compound & space group & case & functional & remark & result & expt. \\
\hline
HfZr₂SiO₈ & C2/m & [100] axis strained uniaxially by -3% & HSE06@PBE & - & calculated bandgap 4.5 eV & - \\
CuAu-ordered InGaSb2 & P-4m2 & - & vdW-DF & - & mean atomic volume 36 Å^3/atom & - \\
rock-salt ScP & Fm-3m & - & LAK & - & N(E) within ~0.2 eV of EF 0.085 states/eV per atom & - \\
MnNBr & Cmmm & at 6 GPa & revPBE & - & N(E) within ~0.2 eV of EF 0.427 states/eV per atom; spin polarization near the Fermi level 60.01 %; maximum local spin moment 3.316 Bohr magnetons & - \\
Cd₂InP & Cmcm & - & DFT-PBE & - & N(E) within ~0.2 eV of EF 0.241 states/eV per atom & - \\
Ti₂VWSi₈ & C222 & -1% equibiaxial strain in (001) & DFT (r2SCAN) & - & lattice constant a 8.078 Å; lattice constant b 8.391 Å; unit cell dimension c 4.675 Å; crystal density 5.819 g/cc; average nearest-neighbour interatomic distance 2.475 Å; minimum distance from W to its nearest neighbors 2.551 Å & - \\
YScN₂ & P4/mmm & [001]–[110] shear strain: +3.6% & DFT-PBE & - & strain energy 7.422 meV per atom; shear stress σs 4.981 GPa & - \\
ScNbH₂ & Pmmm & under uniaxial strain of +2.4% in the [100] direction, other dimensions fixed & DFT-PBE & without LO-TO splitting & maximum zone-center phonon frequency (no LO-TO splitting) 1371 cm⁻¹ & - \\
CdMg₅Te₆ & C2 & [010] axis strained uniaxially by +1% & DFT (LDA) & - & electron effective mass m* 0.40 mₑ & - \\
HfWN₂ & P6̄m2 & - & PET-OMat-S (machine-learned potential) & - & shear modulus (VRH average) 140.4 GPa; Young's modulus (Voigt–Reuss–Hill average) 366.1 GPa; elastic constant C11 479.1 GPa; elastic constant C12 188.0 GPa; elastic constant C13 245.0 GPa; elastic constant C33 489.8 GPa & - \\
ZnTlGaO₄ & R3m & under uniaxial strain of +2% in the [112̄0] direction, other dimensions fixed & HSE03 & - & calculated lowest direct bandgap 1.460 eV & - \\
ZrHf3Si4 & Pmm2 & at 12 GPa & DFT-PBE & - & mean atomic volume 16 Å^3/atom & - \\
Ga₄P₃As & Cm & [010] axis strained uniaxially by -3% & SCAN & - & electron effective mass m* 0.19 mₑ & - \\
ZrSnS₄ & - & sheet, uniaxial strain of +2% in the sheet plane, transverse to the shortest primitive vector, no Poisson relaxation & hybrid DFT (HSE06) & - & IP 7.2 eV & - \\
LuLaTe₆ & - & sheet & DFT (r2SCAN) & - & E_vac − EF 5.1 eV & - \\
B20 NiSi & - & [111] axis strained uniaxially by +1.2% & DFT-PBEsol & - & lattice constant a 4.475 Å; crystal density 6.433 g/cc; average nearest-neighbour interatomic distance 2.345 Å; minimum distance from Si to its nearest neighbors 2.339 Å; maximum first-shell bond length around silicon 2.432 Å; average transverse strain -0.394 % & unstrained NiSi (B31 (MnP type), Pnma): density = 5.86 g/cm³ \\